Simulation summary

amorphous In-Ga-Zn oxide (In:Ga:Zn = 5:1:6), In atom (bonded to 7 O; 3.89 Å from the defect) at an O vacancy holding two H (charge 0; as two H on metals; the missing O was bonded to 1 In and 3 Zn; nearest metals Zn at 1.9 Å, Zn at 1.9 Å, In at 2.1 Å, Zn at 2.2 Å and In at 3.6 Å) / r²SCAN (remark: not checked against measurements; a learned potential made the glass; with the core hole its sign may differ) / initial-state In 1s core-level shift (CLS) from the mean In binding energy in the defect-free film 0.05 eV / initial-state In 1s core-level shift (CLS) from the same atom's binding energy in the pristine structure 0.03 eV
hydrogen interstitial at the coincident-site interface joining RuAl(110) to the Ta-terminated WC-type TaN(0001) face, one solute atom per 1.51 nm², matched at 6:10 surface cells, rotated by 24.7°, TaN strained by 1.6% and -0.5% / RPBE (remark: the same calculation in r2SCAN missed its lab check; an idealized interface, with no sites tried inside the TaN; the conductor would break within itself first) / change in Griffith work of interfacial separation per solute atom (Rice-Wang, negative if embrittling), solute on the TaN fracture surface -1.30 eV
otherwise H-covered Si(001)-2×1, reaction PH2* + H* → PH* + H2(g) (elimination from an adsorbed fragment; the group's H leaves with the other site's H) at the two atoms of one dimer (Ge-PH2 and Ge-H), 2.36 nm² cell / RPBE//r²SCAN+rVV10 (remark: not checked against measurements; a spin crossing wasn't calculated) / forward reaction barrier, Ea,fwd 1.91 eV / overall reaction barrier, maximum energy rise from any state to a subsequent state, including product desorption 1.91 eV
hydroxylated α-Al2O3(0001), with 15.3 bridging OH per nm², reaction O-H* + O-AlMe2* → (O)2AlMe* + CH4 (later ligand exchange; following O-H* + AlMe3 → O-AlMe2* + CH4; the grafted Al is bonded to one O and one OH of the surface), 1.37 nm² cell / transition-state theory on RPBE//r²SCAN+rVV10 (remark: r2SCAN+rVV10 missed its lab check on barriers) / log10 k (k in s⁻¹) at 100 °C 4.2 / log10 k (k in s⁻¹) at 200 °C 6.1 / log10 k (k in s⁻¹) at 300 °C 7.3 / log10 k (k in s⁻¹) at 400 °C 8.2
Mo monomer on Ru(0001) with a quarter of the first-layer atoms replaced by Pt / r²SCAN+rVV10 (remark: the program warned about an electronic state; the added element's arrangement is assumed) / nearest Ru neighbor distance in the transition-state geometry of the most favorable hop 2.14 angstrom / adatom height at the transition state of the easiest hop, relative to the clean surface's outermost atom 1.70 angstrom / Bader charge at the transition state of the lowest-barrier hop 0.61 e / abs(ms) of the adatom from Hirshfeld partitioning, saddle point of the lowest-barrier hop 0.00 μB
clean TiN(100) surface, ordered monolayer of the thiol C10H5F17S (R-SH → RS* + ½ H2, R = 1H,1H,2H,2H-perfluorodecyl), 3.2 molecules per nm², 2 per cell / BEEF-vdW on rev-vdW-DF2 geometries (remark: this kind of calculation missed its lab check; such changes were mostly too negative) / change in work function after coating (Δφ) 1.68 eV
β-Ga2O3 (space group C2/m), C dopant on an O site, charge 0, on the O site with 3 Ga at 1.84 to 1.94 Å, atom: Ga with 5 O at 1.96 to 2.21 Å and 1 C at 1.97 Å, 2.0 Å from the defect / r²SCAN ΔSCF (remark: such values missed their lab check, which had only other elements) / gallium 2p core-electron binding energy minus its value at the same site in the defect-free lattice -0.48 eV / Ga 2p core-level shift with respect to the site-averaged pristine bulk value -0.53 eV / initial-state contribution to the Ga 2p core-level shift relative to the same site in the perfect crystal -0.24 eV / screening contribution to the Ga 2p binding-energy shift with respect to the corresponding site in the pristine crystal -0.24 eV
W (110), bare, MoF6 adsorbed on a full inhibitor layer of pyridine (bound by pyridine → C5H4N* + ½ H2; 4.7 per nm²), 1.48 nm² cell / transition-state theory on r²SCAN+rVV10 (remark: not checked against measurements; each molecule is taken to wait as the bound ion; the adsorbed precursor is ionized, so this holds only at about one per cell; with estimated vibrations) / Arrhenius E_des for intact molecular desorption at 400 °C 2.02 eV / log10(A_des / s⁻¹) for molecular desorption at 400 °C 15.3 / lg(k_des/s⁻¹), molecular desorption, T = 250 °C -4.2 / lg(k_des/s⁻¹), molecular desorption, T = 400 °C 0.2 / lg(k_des/s⁻¹), molecular desorption, T = 550 °C 2.9
the reaction Si2H6* → SiH3SiH2* + H* on Ni/Si-terminated NiSi(111) / r²SCAN+rVV10//rev-vdW-DF2 (remark: not checked against measurements) / energy change of the surface reaction, each species adsorbed on its own -1.34 eV
diamond cubic Si (space group Fd-3m), Sn on Si's site next to interstitial N, in its lowest form at each charge / DD-r²SCAN / lowest eigenvalue of the elastic dipole tensor in charge state 0 (positive for lattice expansion) -1.3 eV / P2 (q = 0), elastic dipole tensor eigenvalue with P1 ≤ P2 ≤ P3 (positive for expansion) 11.3 eV / largest eigenvalue of the defect force-dipole tensor at charge 0 (positive when the defect expands the lattice) 20.4 eV
gaseous HfBr4 / PBE0-D3(BJ) / interatomic distance between the central hafnium atom and the bromine atom of the ligand 2.448 angstrom / IAO atomic charge at the Hf center 1.05 e / QTAIM charge on the central Hf 2.27 e
ScAl3 (space group Pm-3m), Fe solute atom at an Sc lattice site, coherent TB on (111), / r²SCAN / magnetic moment of Fe at the site nearest the fault plane 2.78 μB / local magnetic moment on Fe in the bulk-like region away from the fault 2.69 μB
Nb (space group Im-3m), Co migration by the vacancy mechanism, path: the lowest for long-range travel, on Nb's site, paired with a vacancy of Nb / r²SCAN (remark: an unconfirmed saddle; the same calculation in PBEsol missed its lab check) / activation volume for migration (positive when the barrier increases with pressure) 2.6 Å^3 / strain derivative of the migration barrier for biaxial strain in the (110) plane (tensile positive), minimum over orientations -69 meV/% / dE_m/dε for in-plane biaxial strain, (110) plane (ε > 0 in tension, max. over orientations) 42 meV/% / slope of the hopping barrier versus tensile strain for uniaxial loading along [100] -9 meV/%
aqueous-phase [Cu(C2H3O2)(H2O)], linear, singlet, ligand bound by 1 carboxyl O; ligand, in any protonation state: acetate / B3LYP-D4/C-PCM with no outer waters / d(O–H) of the most positively charged hydrogen 0.973 angstrom / zero point energy EZP 196.2 kJ mol⁻¹ / copper coordination number (CN) 2
amorphous ternary oxide containing gallium and zinc in a mole ratio of 5 to 1, Ga atom (bonded to 4 O; 3.56 Å from the defect) at an O vacancy (charge 0; the missing O was bonded to 3 Ga; nearest metals Ga at 1.5 Å, Ga at 1.9 Å, Ga at 2.5 Å, Ga at 3.1 Å and Ga at 3.5 Å) / r²SCAN (remark: such values missed their lab check; a learned potential made the glass) / ⁷¹Ga quadrupole coupling constant (C_Q) -16.8 MHz / EFG asymmetry parameter η 0.52
amorphous InGaZnO4 bearing 6.9 OH groups per square nanometer, surface O atom (bonded to Zn and Ga, and to Si of the adsorbate; 0.5 Å below the adsorbate-free surface's top heavy atom) beside reacted trisilylamine (split into H8NSi3 (on O) and H (on Ga)), coverage 0.86 per nm² / r²SCAN+rVV10 (remark: one small patch, and a learned potential made the glass; the surface is metastable, as it has a lower form; other products may be lower) / O-Zn bond distance 1.94 angstrom / O-Ga bond distance 2.03 angstrom / bond length between surface O and adsorbate Si 1.64 angstrom